Simulation summary

1. potassium pentachlorooxomolybdate(V) [I4mm]: HSE06 maximum site-projected spin moment 0.899 μB
2. AlVTi [I4mm], lattice fixed to that of CoVAl: PBEsol avg. NN distance rNN 2.491 Å, average Ti-site bond length (12 nearest neighbors) 2.620 Å
3. GaIn₂Se₂S [P3m1]: SevenNet-l3i5+D3(BJ) (machine-learned potential) lowest zone-centre optic mode frequency (negative when imaginary) 12.94 cm⁻¹
4. VPbO₃ [Pnma], lattice fixed to that of CaVO₃: r²SCAN+rVV10 (remark: doubtful) DOS within ~0.4 eV of EF 0.350 states/eV per atom
5. CaSrSCl₂ [P2/m]: HSE06+BSE lowest direct exciton binding energy 0.923 eV, index of refraction n at a wavelength of 589 nm accounting for electron-hole attraction 1.965
6. In₃MnSr [Pm3̄m], +2% axial strain in the [001] direction: N12-SX maximum site-projected spin moment 3.004 μB
7. vanadium tribromide [C2/m]: r²SCAN+D3(BJ) net magnetization 0.50 μB per atom
8. Ir₅Cr [Cmmm], uud spin arrangement: WC net magnetization 0.00 μB per atom